Calculations on Au2In4Sn [I4mm] (-3.6% uniaxial strain along [001], other dimensions held) with DFT (PBEsol) yield a density of states within about 0.2 eV of the Fermi level of 0.422 states/eV per atom, an energy relative to the unstrained cell of 8.480 meV/atom and a uniaxial stress, positive in tension of -3.427 GPa.
Calculations on Ta3CdN [Cmcm] with DFT (r2SCAN) yield a density of states within about 0.2 eV of the Fermi level of 0.334 states/eV per atom.
Calculations on V5Al2C3 [R-3m] with DFT (PBEsol) yield a density of states within about 0.2 eV of the Fermi level of 0.506 states/eV per atom.
Calculations on Co3CuIn4 [P3m1] with HISS yield a density of states within about 0.2 eV of the Fermi level of 0.356 states/eV per atom, a spin polarisation near the Fermi level of -17.02 % and a largest spin moment on one atom of 2.389 μB.
Calculations on Nb4CrMoB4 [P4/m] (on the lattice of Nb4CrFeB4) with SCAN+rVV10 yield a density of states within about 0.2 eV of the Fermi level of 0.308 states/eV per atom.
Calculations on RbCd4P2Bi [R-3m] with mBEEF yield a density of states within about 0.2 eV of the Fermi level of 0.110 states/eV per atom.
With DFT (PBEsol), we obtain for RhPd3 [Pmmn] (on the lattice of RhNi3) a density of states within about 0.2 eV of the Fermi level of 1.689 states/eV per atom, a shear modulus (Hill average) of 148.1 GPa, a Young's modulus (Hill average) of 413.5 GPa, a Poisson's ratio (Hill average) of 0.396, a longitudinal speed of sound in a polycrystal of 7.467 km/s and a transverse speed of sound in a polycrystal of 3.093 km/s.
Calculations on Y2Ni4In3 [P-3m1] with hybrid DFT (HSE06) yield a density of states within about 0.2 eV of the Fermi level of 0.358 states/eV per atom.
With DFT-LDA, we obtain for La2Cu4GeSb3 [P-4m2] (remark: doubtful) a density of states within about 0.2 eV of the Fermi level of 0.248 states/eV per atom.
Calculations on YTiVIr2 [I-4m2] with TM yield a density of states within about 0.2 eV of the Fermi level of 0.766 states/eV per atom.
Calculations on RhPdP [P4/nmm] with hybrid DFT (HSE06) yield a density of states within about 0.2 eV of the Fermi level of 0.143 states/eV per atom, a shear modulus (Hill average) of 68.27 GPa, a Young's modulus (Hill average) of 182.9 GPa, an elastic constant C11 of 262.6 GPa, an elastic constant C12 of 155.9 GPa and an elastic constant C13 of 127.7 GPa.
Calculations on NbWMo2 [Fm-3m] with DFT (PBEsol) yield a density of states within about 0.2 eV of the Fermi level of 0.491 states/eV per atom and a mean Fermi velocity of 6.966 10⁵ m/s.
With DFT-LDA, we obtain for Ag2MoBr6 [R-3] (+0.5% uniaxial strain along [11-20]) a density of states within about 0.2 eV of the Fermi level of 0.525 states/eV per atom, a spin polarisation near the Fermi level of 99.82 % and a largest spin moment on one atom of 1.729 μB.
Calculations on Sc6AlGaO2 [Fmmm] with DFT (PBEsol) yield a density of states within about 0.2 eV of the Fermi level of 0.573 states/eV per atom.
With r²SCAN+rVV10, we obtain for MoSnS2Te2 [P-3m1] (remark: doubtful: the cell's symmetry or starting geometry may have kept it from a lower structure) a density of states within about 0.2 eV of the Fermi level of 0.566 states/eV per atom.
Calculations on beta-tantalum heminitride (+1.2% uniaxial strain along [1-100]) with r²SCAN+SOC yield a density of states within about 0.2 eV of the Fermi level of 0.334 states/eV per atom, an energy relative to the unstrained cell of 2.070 meV/atom and a uniaxial stress, positive in tension of 4.329 GPa.
With TM, we obtain for Sc3HfN4 [Cmmm] (-1% uniaxial strain along [001]) a density of states within about 0.2 eV of the Fermi level of 0.141 states/eV per atom.
With WC, we obtain for TiV4Mo [Cmmm] a density of states within about 0.2 eV of the Fermi level of 1.301 states/eV per atom.
With DFT (r2SCAN), we obtain for ZnPbTeO6 [P312] a density of states within about 0.2 eV of the Fermi level of 0.227 states/eV per atom.
Calculations on delta-AuSn (+2% biaxial strain in the (0001) plane) with DFT (r2SCAN) yield a density of states within about 0.2 eV of the Fermi level of 0.324 states/eV per atom, a mean Fermi velocity of 11.90 10⁵ m/s, an energy relative to the unstrained cell of 8.694 meV/atom and a mean in-plane stress, positive in tension of 2.912 GPa.
Calculations on CrSn2 [P6222] (+1.5% biaxial strain in the (0001) plane, other dimensions held) with optB88-vdW yield a density of states within about 0.2 eV of the Fermi level of 0.725 states/eV per atom, a spin polarisation near the Fermi level of 6.22 % and a largest spin moment on one atom of 2.741 μB.
With DFT (r2SCAN), we obtain for ZrMnNi6 [P4/mmm] a density of states within about 0.2 eV of the Fermi level of 0.691 states/eV per atom, a spin polarisation near the Fermi level of -48.08 %, a shear modulus (Hill average) of 87.93 GPa, a Young's modulus (Hill average) of 226.9 GPa, an elastic constant C11 of 311.6 GPa and an elastic constant C12 of 89.28 GPa.
As measured, unstrained LaB6 (Pm-3m) has a Young's modulus of 400 GPa, a C11 of 474 GPa (single crystal, 200 K, ultrasonic), a C12 of 18.2 GPa (single crystal, 300 K, sound velocity) and a C44 of 90.1 GPa (single crystal, 300 K, sound velocity). With DFT (PBEsol), we obtain for lanthanum hexaboride [Pm-3m] (on the lattice of CaB6) a density of states within about 0.2 eV of the Fermi level of 0.128 states/eV per atom, a shear modulus (Hill average) of 133.6 GPa, a Young's modulus (Hill average) of 322.0 GPa, an elastic constant C11 of 493.2 GPa, an elastic constant C12 of 26.79 GPa and an elastic constant C44 of 90.30 GPa.
With DFT (PBEsol), we obtain for AgCu4NiSn2 [Pmm2] (-1% uniaxial strain along [010]) a density of states within about 0.2 eV of the Fermi level of 0.347 states/eV per atom, an energy relative to the unstrained cell of 0.509 meV/atom and a uniaxial stress, positive in tension of -1.191 GPa.
Calculations on Zr2Zn3Al3 [Pmmm] (+0.75% biaxial strain in the (100) plane) with DFT (PBEsol) yield a density of states within about 0.2 eV of the Fermi level of 0.298 states/eV per atom, an energy relative to the unstrained cell of 1.182 meV/atom and a mean in-plane stress, positive in tension of 1.659 GPa.
With DFT-LDA, we obtain for CuAl2-type dimolybdenum boride (+1% uniaxial strain along [001]) a density of states within about 0.2 eV of the Fermi level of 0.711 states/eV per atom.
Calculations on PtTi4Al5 [P4/m] (+1.2% uniaxial strain along [001]) with DFT (PBEsol) yield a density of states within about 0.2 eV of the Fermi level of 0.598 states/eV per atom, an energy relative to the unstrained cell of 0.362 meV/atom and a uniaxial stress, positive in tension of 0.774 GPa.
Calculations on Ba2Au3Pb4As [P-4m2] (on the lattice of Ba2Au3Sn4As) with DFT (r2SCAN) yield a density of states within about 0.2 eV of the Fermi level of 0.394 states/eV per atom.
Calculations on platinum monoboride [I41/amd] with DFT (r2SCAN) yield a density of states within about 0.2 eV of the Fermi level of 0.442 states/eV per atom.
With r²SCAN+rVV10, we obtain for HfTiS2Se2 [P-3m1] (+0.5% biaxial strain in the (0001) plane) a density of states within about 0.2 eV of the Fermi level of 0.215 states/eV per atom.
With DFT (PBEsol), we obtain for LaCuGe [P-6m2] (+1.5% biaxial strain in the (0001) plane) a density of states within about 0.2 eV of the Fermi level of 0.637 states/eV per atom, a mean Fermi velocity of 2.830 10⁵ m/s, an energy relative to the unstrained cell of 5.091 meV/atom and a mean in-plane stress, positive in tension of 2.620 GPa.
With DFT (PBEsol), we obtain for NaAc2FeSe6 [Fm-3m] a density of states within about 0.2 eV of the Fermi level of 0.772 states/eV per atom, an elastic constant C11 of 99.64 GPa, an elastic constant C12 of 43.26 GPa, an elastic constant C44 of -7.40 GPa and a largest spin moment on one atom of 1.784 μB.